DFT results

With r2SCAN+rVV10, we obtain for Ag2GeTe3 [Imm2] a bulk modulus B of 47 GPa.